First-principles data

hexagonal Zr₂Al₃C₄ in P6₃/mmc, no. 194 was studied in revPBE (remark: doubtful: it includes the strain energy of another functional's geometry), where its E_form equals -0.53 eV atom⁻¹.
orthorhombic MoZr₂TiSi₈ in Amm2, no. 38 was studied in PET-OMAD-S (machine-learned potential), where its bulk modulus K equals 141 GPa.
Within SCAN, monoclinic SnGeO₄ in P2/c, no. 13 (+2% biaxial strain parallel to (001), zero out-of-plane strain) is found to have a calculated E_g^dir of 1.270 eV.
Within DFT (PBEsol), orthorhombic LaScAl₂O₆ in Imm2, no. 44 (+4.5% (010) biaxial strain) is found to have an a-axis lattice constant of 5.529 Å, a b-axis length of 7.170 Å, a length of lattice vector c of 5.451 Å, a theoretical density of 5.130 g cm⁻³, an average nearest-neighbour interatomic distance of 1.979 Å and a d_min(Sc–first shell) of 2.150 Å.